Calculated properties

| Crystal | System | Method | Remark | Classical barrier for electron capture at charge state -2 (configuration-coordinate diagram) [eV] | Nonradiative electron capture barrier in the Marcus approximation, charge state -2 before capture [eV] |
|---|---|---|---|---|---|
| baddeleyite-type HfO$_2$ | point defect Mo$_{Hf}$, spin-polarized, total moment 2 μB at charge state -2 and 1 μB at charge state -3 | HSE06 | one charge is never the lowest (negative U); the carrier changes its orbital on the way; from an extrapolated curve; such barriers missed their lab check, and real ones can be far lower | 0.30 | 0.28 |